Simulation summary

When the etch step (*Si)2(*SiH)SiF + HF(g) → (*Si)2SiF2 + *SiH2 (HF breaking the Si-Si dimer bond; doped with P; P in place of a subsurface Si, two bonds from the site) on Si(100)-(2×1), with one H on each dimer atom (1.18 nm² cell) is calculated with HSE06-D3(BJ)//r2SCAN+rVV10 (remark: r2SCAN+rVV10 missed its lab check on barriers; a state is metallic, and so sensitive to the k-mesh; for very heavy doping, and the dopant's effect is uncertain by about 0.1 eV; its electronic state is in doubt), the activation energy E$_a$ with respect to the adsorbed reactant state is 1.59 eV, the transition-state energy relative to the separated reactants is 1.26 eV and the reverse barrier is 2.45 eV.
We ran rev-vdW-DF2 on r2SCAN+rVV10 geometries on the reaction Al-O + H2 → Al-H + H-O of one molecule with one Al-O bond in amorphous Al$_2$O$_3$ network (at the bond with the lowest transition state found) (remark: barely checked against measurements; a learned potential made the glass; probably about 0.2 eV too low, to judge by coupled cluster on molecules; the search is unsure in glasses with a metal) and found that its energy barrier relative to the most stable pre-reaction complex at the bond is 0.28 eV.
We ran optB88-vdW//r2SCAN+rVV10 on the reaction O-H* + HfCpCl3 → O-Hf(C5H5)Cl2* + HCl (HfCpCl3 = trichloro(cyclopentadienyl)hafnium) on amorphous HfO$_2$ with 6.7 OH per 100 Å² of surface (1.19 nm² cell) (remark: r2SCAN+rVV10 missed its lab check on barriers; from a constrained structure, not a true saddle; one patch of a glass that a learned potential made) and found that its reaction barrier from the adsorbed state is 1.01 eV and its transition-state energy relative to the separated reactants is -1.19 eV.
We ran rev-vdW-DF2//r2SCAN+rVV10 on the reaction O-H* + Ta(NMe2)5 → O-Ta(NMe2)4* + HNMe2 (Ta(NMe2)5 = pentakis(dimethylamido)tantalum) on amorphous SiO$_2$ with 4.1 OH per 100 Å² of surface (1.45 nm² cell) (remark: r2SCAN+rVV10 missed its lab check on barriers; a lower path may exist; one patch of a glass that a learned potential made; the slab has a lower form) and found that its reaction barrier from the adsorbed state is 0.03 eV and its transition-state energy relative to the separated reactants is -1.09 eV.
We ran rev-vdW-DF2//r2SCAN+rVV10 on the reaction CH3S* → CH3* + S* at a full inhibitor layer of methanethiol (bound by MeSH → CH3S* + ½ H2; 8.1 per nm²) on clean W(110) (1.48 nm² cell) (remark: r2SCAN+rVV10 missed its lab check on layers' densities and losses; a higher saddle may lie on the way; other bonds change too) and found that its activation barrier is 0.83 eV.
We ran ωB97M-V//r2SCAN+rVV10 on the reaction HfCl4 → HfCl3* + Cl* (dissociative adsorption) on bare InP film surface, (110) orientation (1.47 nm² cell) (remark: r2SCAN+rVV10 missed its lab check on barriers) and found that its energy barrier measured from the adsorbed state is 0.50 eV, its transition-state energy relative to the separated reactants is -1.08 eV and its reverse barrier is 0.08 eV.
We ran rev-vdW-DF2//r2SCAN+rVV10 on the etch step (*N)SiF3 + HF(g) → *NH + SiF4(g) (HF breaking the last Si-N back bond; once the site has reacted with 2 HF) on a-Si$_3$N$_4$ (4.3 F nm⁻², 4.3 NH nm⁻²) (at the Si that starts bonded to F at 1.57, F at 1.58, F at 1.58 and N at 1.67 Å, whose 1.67 Å bond breaks, 1.16 nm² cell) (remark: r2SCAN+rVV10 missed its lab check on barriers; its edge-sharing tetrahedra may be unusually reactive; one patch of a glass that a learned potential made; one site of one small amorphous model; the surface is metastable, as it has a lower form) and found that its activation energy E$_a$ with respect to the adsorbed reactant state is 0.89 eV, its transition-state energy relative to the separated reactants is 0.59 eV and its reverse activation energy relative to the adsorbed products is 1.30 eV.
We ran r2SCAN+rVV10 on the reaction BuCCH → C6H9* + H* (by C-H scission; BuCCH = 1-hexyne) on clean Mo(110) (1.12 nm² cell) (remark: this method missed its lab check on barriers) and found that its reaction barrier from the adsorbed state is 1.11 eV and its transition-state energy relative to the separated reactants is -3.54 eV.
When the ligand transfer F* + TiCl4 → Cl* + TiFCl3, which hands Cl to a top Zr atom (originally bonded to 6 F) on (100) crystal plane of beta-phase ZrF$_4$, as a surface (1.54 nm² cell) is calculated with ωB97M-V//r2SCAN+rVV10 (remark: r2SCAN+rVV10 missed its lab check on barriers; a higher saddle may lie on the way; a lower path may exist; the saddle may be that of another motion), the energy barrier from the adsorbed state is 0.43 eV, the transition-state energy relative to the separated reactants is -0.51 eV, the reverse activation energy from the adsorbed products is 0.07 eV and the max_(i<j) (E$_j$ − E$_i$) along the reaction path, including desorption is 0.97 eV.
We ran optB88-vdW//r2SCAN+rVV10 on the reaction O-H* + HfCp2Cl2 → O-Hf(C5H5)2Cl* + HCl (HfCp2Cl2 = dichlorobis(cyclopentadienyl)hafnium) on amorphous TiO$_2$ with 4.1 OH per 100 Å² of surface (1.46 nm² cell) (remark: r2SCAN+rVV10 missed its lab check on barriers; a lower path may exist; one patch of a glass that a learned potential made; the saddle covers only part of the step) and found that its reaction barrier from the adsorbed state is 0.70 eV and its transition-state energy relative to the separated reactants is -0.79 eV.
We ran r2SCAN+rVV10 on the reaction Ga (second layer) + Si (top layer) → Ga (top layer) + Si (second layer) (direct exchange between the top two layers; the two bonded atoms swap places directly, with no adatom or vacancy to help) on clean strained-Si (001) surface (2×1, +1.5% in-plane strain) (2.44 nm² cell) (remark: not checked against measurements; a bare dimer is flat rather than buckled in some state; on this stretched face a flat dimer may be lower) and found that its activation energy is 1.54 eV and its reverse barrier is 2.00 eV.
When the ligand transfer F* + SiHCl(CH3)2 → Cl* + SiHF(CH3)2, which hands Cl to a top Ga atom (originally bonded to 5 F) on GaF3(01-12) at its fivefold site (2.01 nm² cell) is calculated with ωB97M-V//r2SCAN+rVV10 (remark: r2SCAN+rVV10 missed its lab check on barriers), the energy barrier from the adsorbed state is 0.48 eV, the transition-state energy relative to the separated reactants is -0.66 eV and the reverse activation energy from the adsorbed products is 0.75 eV.
When the reaction Ru(EtCp)(NC4H4) → C11H12NRu* + H* (by C-H scission; Ru(EtCp)(NC4H4) = (ethylcyclopentadienyl)(pyrrolyl)ruthenium) on native oxide of molybdenum, modeled as amorphous MoO$_3$ with 4.1 OH per nm² (1.46 nm² cell) is calculated with optB88-vdW//r2SCAN+rVV10 (remark: r2SCAN+rVV10 missed its lab check on barriers; from a constrained structure, not a true saddle; its electronic state is in doubt; one patch of a glass that a learned potential made), the reaction barrier from the adsorbed state is 2.57 eV and the transition-state energy relative to the separated reactants is 1.03 eV.
When the reaction Ti(NMe2)4 → Ti(NMe2)3* + NMe2* (dissociative adsorption) on clean Cu(111) (0.88 nm² cell) is calculated with RPBE//r2SCAN+rVV10 (remark: r2SCAN+rVV10 missed its lab check on barriers; crowded by its periodic images), the energy barrier measured from the adsorbed state is 0.80 eV, the transition-state energy relative to the separated reactants is 2.59 eV, the reverse barrier is 0.25 eV and the overall energy barrier (largest rise from any state to a later one) is 2.59 eV.
When the reaction Ge2H6(g) + H* → GeH3* + GeH4(g) (exchange with a surface group; the molecule's Ge atom gives one of its own H atoms to the leaving group, and takes the surface's) at a surface Si atom on H-covered Si(001)-2×1, with one Ge atom just under the site (2.36 nm² cell) is calculated with rev-vdW-DF2//r2SCAN+rVV10 (remark: not checked against measurements; the saddle covers only part of the step), the energy barrier measured from the adsorbed state is 1.44 eV, the transition-state energy relative to the separated reactants is 1.10 eV, the reverse activation energy from the adsorbed products is 1.40 eV and the ΔE‡_overall, largest rise from any state to a subsequent one, desorption step included is 1.44 eV.
We ran r2SCAN+rVV10 on the reaction Ru(C6H6)(chd) → Ru(chd)* + C6H6* (Ru(C6H6)(chd) = (benzene)(1,3-cyclohexadiene)ruthenium) on bare Co(0001) (0.84 nm² cell) (remark: this method missed its lab check on barriers; a higher saddle may lie on the way; crowded by its periodic images; the adsorbed molecule has a nearly broken bond; the saddle may be that of another motion) and found that its reaction barrier from the adsorbed state is 0.79 eV.
When the etch step (*Ge)2(*GeH)GeF + H2O(g) → (*Ge)(*GeH)GeF(OH) + *GeH (H2O breaking the Ge-Ge back bond) on H/Ge(100)-(2×1) with H-Ge-Ge-H dimers (1.28 nm² cell) is calculated with RPBE//r2SCAN+rVV10 (remark: r2SCAN+rVV10 missed its lab check on barriers), the activation energy E$_a$ with respect to the adsorbed reactant state is 1.70 eV, the transition-state energy relative to the separated reactants is 1.64 eV and the reverse barrier is 0.86 eV.
We ran optB88-vdW//r2SCAN+rVV10 on the reaction Mo(PhEt)2 → Mo(PhEt)* + PhEt* (Mo(PhEt)2 = bis(ethylbenzene)molybdenum) on pristine (100) surface of TiN (1.16 nm² cell) (remark: r2SCAN+rVV10 missed its lab check on barriers; from a constrained structure, not a true saddle) and found that its reaction barrier from the adsorbed state is 1.15 eV.
We ran r2SCAN+rVV10 on the etch step *Ru + *OH + HBr(g) → *Ru-Br + H2O(g) (HBr turning OH into H2O; once the site has reacted with 1 HBr) on Ru(0001), with a quarter layer of O in hcp hollows (2×2) (1.01 nm² cell) (remark: not checked against measurements; a barrierless path may exist; a higher saddle may lie on the way; a lower path may exist; the reference surface relaxed to a lower form; the saddle covers only a later part of the step; the saddle may be that of another motion) and found that its forward activation energy, relative to the initial state (IS) is 0.01 eV and its transition-state energy relative to the separated reactants is -1.51 eV.